Calculated properties

According to LDA, In<sub>5</sub>AlSb<sub>6</sub> (P31m) (remark: doubtful: it includes the strain energy of another functional's geometry) has an alloy formation enthalpy from the P63mc parent compounds InSb and AlSb of 1.226 meV/atom.